Computed values

crystal, method, remark, result, experiment
I4/mmm WSi2(110)/Fddd TiGe2(010), r²SCAN+rVV10, -, work of separation 2.50 J/m²; shortest distance across 2.46 Å; contact potential -0.32 eV, -
P4/mmm MnIr(112)/Fd-3m SrPd2(110), r²SCAN+rVV10, -, work of separation 3.48 J/m²; shortest distance across 2.62 Å; contact potential 0.47 eV, -
amorphous Zn0.9Ta0.1O1.15 on 4H-SiC, dielectric-dependent PBE0, a learned potential made the glass, calculated insulator gap 3.562 eV, -
BaHf0.5Ge0.5O3/LaSc0.5Lu0.5O3 on LaSc0.5Lu0.5O3(001), a dielectric-dependent hybrid with spin–orbit coupling, this method failed a lab check: barrier for electrons, electron barrier from the first layer into the second 0.847 eV, -
"F-43m AlSb(100) with a F-43m ZnTe(100) overlayer, lattice match 2", r²SCAN+rVV10, -, valence offset (film less substrate) 0.04 eV, -
"crystalline WZrC2 on a-ZrO2, with 4.5 O/nm² at the interface", r²SCAN with HSE06 band edges, a learned potential made the glass; doubtful, hole barrier 3.958 eV, -
P4mm BaTiO3(100) on P-3m1 SrZn2As2(10-11), r²SCAN+rVV10 with HSE06 band edges, -, valence offset (film less substrate) -3.47 eV; conduction offset (film less substrate) -1.28 eV, -
"largely disordered PtTl on a-Al2O3, with 2 O/nm² at the interface", r²SCAN, a learned potential made the glass; this method failed its lab check, effective work function 5.212 eV, -
Rh(001) deposited on diamond-type C(110), r²SCAN+rVV10, this method failed its lab check, work of separation 5.22 J/m²; work of adhesion (at most twice the metal's surface energy) 5.22 J/m²; contact angle 46 degrees, "Rh on C (graphite): work of adhesion = 3.185 J/m² (2273 K, liquid metal, carbon-free melt, non-equilibrium contact)"
InAs(100)–Nb3Ga2 interface, r²SCAN with HSE06 band edges, this method failed its lab check, electron barrier -0.41 eV; hole barrier 0.66 eV, -
Mo3Sc on a-ZrO2, r²SCAN, a learned potential made the glass; this method failed a lab check: effective work function on HfO₂, effective work function 3.701 eV, -
Cm ScAl3N4(010) [wurtzite (11-20)]/Fm-3m CaF2(111), r²SCAN+rVV10, -, work of separation 0.97 J/m²; shortest distance across 1.74 Å; interface dipole 0.71 eV, -